Hf4NiIr3 (space group Amm2) / r2SCAN / ΔH_f: -0.90 eV atom⁻¹